Simulation summary

Crystal  Space group  Method  Result
Hg2TeO4  #15  r2SCAN+rVV10  electron mass (at 7° from a) 0.29 m_e; electron mass (along b) 0.71 m_e; electron mass (at 7° from the normal to the ab plane) 0.86 m_e
Sr2GaTaO6  C2/m  DFT (r2SCAN)  electron mass (along b) 1.2 m_e; electron mass (along c) 1.4 m_e; electron mass (normal to the bc plane) 3.4 m_e
KAlGe2O6  #15  DFT (r2SCAN)  electron mass (at 6° from c) 0.38 m_e; electron mass (at 6° from the normal to the bc plane) 0.50 m_e; electron mass (along b) 0.51 m_e
SrAuScTe3  P21/m  r2SCAN+rVV10  electron mass (at 7° from the normal to the bc plane) 0.28 m_e; electron mass (along b) 0.43 m_e; electron mass (at 7° from c) 1.6 m_e
Rb4Au2ICl  #10  r2SCAN+rVV10  electron mass (along b) 0.47 m_e; electron mass (along a) 0.52 m_e; electron mass (normal to the ab plane) 0.78 m_e
SnGe2F8  C2/m  r2SCAN+rVV10  electron mass (along b) 0.49 m_e; electron mass (along c) 2.0 m_e; electron mass (normal to the bc plane) 12 m_e
K3Ce2TiS6  #12  r2SCAN+rVV10  electron mass (along c) 2.4 m_e; electron mass (along b) 3.8 m_e; electron mass (normal to the bc plane) 5.2 m_e
K2LiMnO4  #12  r2SCAN+U  electron mass (at 3° from a) 3.9 m_e; electron mass (along b) 7.9 m_e; electron mass (at 3° from the normal to the ab plane) 30 m_e